Simulation summary

Calculations on ZrMnPd14 (P4/mmm, No. 123) with r2SCAN + SOC yield a magnetic anisotropy constant of -0.0029 MJ/m³ and a magnetic anisotropy energy of -0.0044 meV per magnetic atom.